Calculated properties

crystal; space group; theory; shear modulus [GPa]; Young's modulus [GPa]
Pr4AsS3; Pm-3m; r2SCAN+rVV10; 47; 119
Rh3ZrGe2; P2_1/m; DFT (r2SCAN); 66; 179
NiAs-type scandium monotelluride; -; DFT (PBEsol); 38; 96
IrSbS; Pca21; r2SCAN+rVV10; 100; 248